Computed values

When Au self-diffusion in bulk fcc Au is calculated with RPBE (remark: the same calculation in r2SCAN missed its lab check), the vacancy formation energy E_v^f (Au) is 0.30 eV and the SIA formation energy of Au is 2.76 eV.